Simulation summary

rhombohedral Sb₄S₃ (space group No. 166) by r2SCAN+D4, with independent particles => film extinction coefficient at 248 nm 2.76, n_film(248 nm) 1.32
2H-AgFeO₂ (space group No. 194) by r2SCAN+U with the gap of HSE06, with independent particles => film extinction coefficient at 248 nm 1.60, n_film(248 nm) 2.99